Calculated properties

Within DFT-PBEsol, interstitial O at the Σ11 (113)[1-10] symmetric tilt grain boundary in L12 Al3Sc (solute coverage of 0.9 nm⁻²) (remark: not checked against measurements) is found to have a segregation energy relative to the equivalent site in bulk Al3Sc (negative if bound), most stable site of -1.04 eV.